Calculated properties

Task: estimate the AM05 result for LiTiRhSi (space group F-43m).
Answer: Hill-averaged shear modulus GH 94.83 GPa, E_Hill 239.3 GPa, elastic constant C11 240.3 GPa, elastic constant C12 130.9 GPa and elastic constant C44 137.1 GPa

Q: What does LDA give for AgAlSiS4 (space group I-4)?
A: The mh* (harmonic average over directions) is 1.015 m_e.